DFT results

cubic In4ZrY [F-43m] / GGA-PBEsol / atomic volume 23 Å^3/atom
trigonal Sn2CuCo [P-3m1] / r²SCAN / atomic volume 18 Å^3/atom
rhombohedral Al7P2Sb5 [R3m] / r²SCAN / atomic volume 27 Å^3/atom
tetragonal Ge2HfO4 [P4_2/mbc] / MACE-MPA-0 (machine-learned potential) / atomic volume 16 Å^3/atom